PBE0-D3(BJ) on r²SCAN+rVV10 geometries run on WO3 with an amorphous structure, reaction W-O + NH3 → W-NH2 + H-O of one molecule with one W-O bond, at one 1.7 Å bond picked as typical, with the attacked W bonded to 5 O, and the leaving O to 1 W (remark: the same calculation in r2SCAN+rVV10 missed its lab check on reaction energies; a learned potential made the glass; its cells are open ones, with large voids; the search is unsure in glasses with a metal; the attacked bond doesn't fully break) finished: reaction energy (from the free gas and the empty glass, negative if favourable) = -0.23 eV
CCSD(T)//ωB97X-D3(BJ) run on the gas-phase dissociative electron attachment e⁻ + BMe2(SiMe3) → BMe(SiMe3)⁻ + CH3 (remark: not checked against measurements) finished: thermochemical threshold energy at 0 K = 3.77 eV
ωB97M-V//ωB97X-D3(BJ) run on reactant adduct of the vapor-phase abstraction step Nb(CH3O)5 + CH3 → Nb(CH3O)4(HCHO) + CH4, doublet (remark: not checked against measurements) finished: enthalpy at 298 K relative to the separated reactants = -7.7 kJ/mol
r²SCAN+rVV10 run on Y substituting for B in free-standing single-layer h-BN (remark: depends on the cell's size; not checked against measurements) finished: formation energy when neutral (from hcp Y and α-B) = 2.77 eV
r²SCAN with half a core hole run on low-density a-InGaZnO4 (ρ = 4.75 g/cm³), O atom (neighbours Ga at 1.81 Å (which has 4 O), In at 2.12 Å (6 O), In at 2.15 Å (6 O); 1.58 Å from the defect) at an O vacancy (charge +2; the missing O was bonded to 3 In and 1 Ga; nearest metals In at 2.0 Å, Ga at 2.2 Å, In at 2.4 Å, In at 2.8 Å and Zn at 3.5 Å) (remark: such values missed their lab check; a learned potential made the glass) finished: shift of the onset of the O K-edge absorption (relative to the same atom without the defect) = -0.36 eV, shift of the centroid of the O K-edge absorption (relative to the same atom without the defect) = 0.09 eV
LAK on r²SCAN geometries run on Ga-doped Si3Ge (P-4m2, 0.521% of Si sites substituted, 1.9×10²⁰ cm⁻³), ordered alloy, periodic array of neutral dopants, site beside 2 Si and 2 Ge, at the undoped r2SCAN lattice, site symmetry mm2, no spin-orbit coupling (remark: the same calculation in HSE06 missed its lab check; another form is close in energy, and other methods may prefer it) finished: optical effective mass of the holes = 0.338 m_e, unscreened plasma energy = 0.876 eV
HISS run on near-interface V_Ge for HfO2/SiO2 on Si0.75Ge0.25(001) with the in-plane lattice constant of Si, 1.7 Å into the Si0.75Ge0.25 from interface 4, the lower (001) face of Si0.75Ge0.25 against SiO2, at a site bonded to 4 Si (remark: one site in one model; shallow levels aren't counted; includes a wider rearrangement of the stack; the defect moves or rebonds away from this site) finished: stable charge across the gap of Si0.75Ge0.25 = 0.00 e
r²SCAN+rVV10 run on La-doped polar orthorhombic ZrO2 (Pca2₁) with La on 6.25% of cation sites and charge-compensating vacancies on 1.56% of O sites, (001) film at +1% biaxial strain, one quasi-random Zr30La2O63 cell, uniform polarization reversal through the tetragonal structure (remark: the tetragonal structure is distorted) finished: mean travel of the anions relative to the cations = 0.482 Å, effective charge of an anion over its travel = -1.93 e
r²SCAN+rVV10 run on short-circuited Pt(111)/Hf0.5Zr0.5O2(111)/Pt(111) capacitor with the film in the ferroelectric Pca2_1 phase, 6 cation planes thick, ordered alloy, fcc Pt strained to fit the film, abrupt single-domain model, polarization counted from cubic fluorite, with W in place of all the outermost cations and 1 O added for each outermost cation at its top interface, polarized away from the top interface, at the interface that the polarization points toward (remark: not checked against measurements; an electrode reconstructed; the film became distorted at an interface) finished: distance from the film's outermost cations to the electrode's first plane = 2.75 Å, buckling of the electrode's first plane = 0.32 Å, Bader charge of the nearer half of the electrode = -1.80 e/nm², mean Bader charge of the film's outermost O = -1.23 e, greatest height of the film's O beyond its outermost cations = 0.81 Å
harmonic transition-state theory on RPBE//rev-vdW-DF2 run on bond scission in SiI3CH3* to give CH3* and SiI3* on ZrSi2(021) with Si termination (axis convention c < a < b) (remark: the path may rise further; only an estimate, as no saddle converged; further bonds break past the saddle; the reactant is unbound in this method, so this means little) finished: log10 of the forward rate constant in s⁻¹ (200 °C) = 11.5, log10 of the forward rate constant in s⁻¹ (300 °C) = 11.7, log10 of the forward rate constant in s⁻¹ (400 °C) = 11.8
RPBE//r²SCAN+rVV10 run on slab of Si(110) whose top-layer atoms are each capped with one H, etch step (*Si)(*SiH)2SiI + I2(g) → (*Si)(*SiH)SiI2 + *SiHI (I2 breaking the Si-Si chain bond), 1.25 nm² cell (remark: not checked against measurements) finished: adsorption energy before reaction (negative if bound) = -0.02 eV, reaction energy (from the separated reactants to the product) = 2.51 eV, reaction energy (from the separated reactants to the product, at the best site found) = 1.87 eV
ωB97X-D3(BJ) run on the gas-phase ligand exchange SiH2F2 + SiH4 → SiH3F + SiH3F finished: reaction entropy at 298 K and 1 bar = 9.8 J/(mol K), zero-point contribution to the reaction enthalpy = 1.7 kJ/mol